DFT results

According to r2SCAN, BaCa3Ni (Pm-3m) has a net spin moment of 0.08 μB/atom. At the r2SCAN level, FeRh2Ir5 (I4/mmm) shows a net spin moment of 0.00 μB/atom. According to r2SCAN, Sc2Rh4Pd2B (I4/mmm) has a net spin moment of 0.13 μB/atom. At the r²SCAN+U level, Cu3Mo2O8(OH)2 (P-1) shows a net spin moment of 0.18 μB/atom. At the r2SCAN level, GaTa2V2Se8 (Imm2) shows a net spin moment of 0.08 μB/atom. At the r2SCAN level, CoIr2 (Immm) shows a net spin moment of 0.54 μB/atom. At the r²SCAN+rVV10 level, C32H30Cu2N6O6 (P-1) shows a net spin moment of 0.00 μB/atom. At the r2SCAN level, BaEuAg2 (Pmn21) shows a net spin moment of 1.85 μB/atom.